First-principles data

## regular Si-O bond near the interface of HfO<sub>2</sub>/SiO<sub>2</sub> on Si<sub>0.75</sub>Ge<sub>0.25</sub>(001) strained to Si, 1.7 Å into the amorphous SiO2 from interface 1, the upper (001) face of Si0.75Ge0.25 against SiO2, total charge 0, reaction: among the atoms of Si-O + H2O, a step that breaks Hf-O and O-H and forms O-H and Si-O
DFT-r2SCAN results
remark: one path at one site in one model; a more direct path may be much lower; an end point may not be fully relaxed; not checked against measurements
forward reaction barrier: 3.00 eV
reverse reaction barrier: 0.61 eV

## gaseous 4-MeOC6H4NH2, name: 4-methoxyaniline
binary-encounter-Bethe (BEB) theory on G0W0 levels//ωB97X-D3(BJ) results
remark: not checked against measurements
peak position of the electron-impact ionization cross section: 75 eV

## rutile germanium(IV) oxide, Fe incorporated on the Ge sublattice (Fe<sub>Ge</sub>), ground-state structure at each charge state q
DD-r²SCAN results
remark: not checked against measurements
relaxation volume of the defect with charge -1, electron chemical potential at the VBM: 4.9 Å³
relaxation volume (charge state -1, electron reservoir at the CBM): -3.4 Å³

## zinc-blende GeSi, P interstitial (P<sub>i</sub>), ordered model, q = -1, n<sub>def</sub> = 1×10²⁰ cm⁻³, without phonon-carrier scattering
r²SCAN + T-matrix and Boltzmann transport results
remark: this method missed its lab check on dopants that give free carriers; the real, disordered material conducts heat much less well
κ<sub>ph</sub> at T = 200 K: 37.8 W/(m K)
κ<sub>ph</sub> at T = 400 K: 25.9 W/(m K)
κ<sub>ph</sub> at T = 600 K: 20.9 W/(m K)